Task: estimate the r2SCAN+rVV10 result for KCuUTe3 in No. 63.
Answer: quadrupole coupling size (Cu) 2.20 MHz and highest NQR line (Cu) 1.11 MHz